## perovskite YGaO3 in Pnma, S substituting for O (4-fold site), 1 in 24
PBEsol results
substitution energy: 4.4 eV

## MgPd7Sb2As2 in C2/m, P substituting for As, 1 in 8
r²SCAN+rVV10+SOC results
remark: doubtful: it includes the strain energy of another functional's geometry
substitution energy: -0.3 eV

## TiRu₂IrCo₄ intermetallic in C2/m, Rh incorporated on the Co sublattice (site 1 of 3), 1/16 substitution
r2SCAN results
remark: doubtful: the cells may be in different spin or electronic states, so their differences needn't come from the stated change
substitution energy: -0.6 eV

## high-pressure clinoenstatite (MgSiO3) in C2/c, C substituting for O (4-fold site), 1 in 24
PBEsol results
substitution energy: 9.3 eV

## CdGeP₂ chalcopyrite, Ta incorporated on the Ge sublattice, 1/8 substitution
r2SCAN results
substitution energy: 0.2 eV

## magnesium cadmium zinc oxide Mg₂CdZn₂O₅ in I-4m2, La incorporated on the Mg sublattice, 1/10 substitution
PET-OMat-S (machine-learned potential) results
substitution energy: -1.3 eV

## FeAs4 in C2/m, Se substituting for As (next to 3 As and 1 Fe), 1 in 24
rev-vdW-DF2 results
remark: doubtful: it includes the strain energy of another functional's geometry
substitution energy: 0.4 eV

## hafnium telluride Hf₅Te₄ in I4/m, Re incorporated on the Hf sublattice (12-fold site), 1/15 substitution
r2SCAN results
substitution energy: 0.9 eV

## strontium nickel zinc phosphide Sr₂NiZn₂P₃ in P6₃/mmc, Cu incorporated on the Zn sublattice, 1/12 substitution
PET-OMat-S (machine-learned potential) results
substitution energy: 0.7 eV

## 4H-SiC in P6₃mc, Rh incorporated on the Si sublattice (site 2 of 2), 1/16 substitution
PBEsol results
substitution energy: 4.2 eV

## iron zirconium bromide FeZrBr₆ in C2/m, Cr incorporated on the Fe sublattice, 1/4 substitution
r²SCAN+rVV10 results
remark: doubtful: it includes the strain energy of another functional's geometry
substitution energy: -0.3 eV

## W in Im-3m, substitutional Li impurity, 1/32 substitution
r2SCAN results
substitution energy: 1.6 eV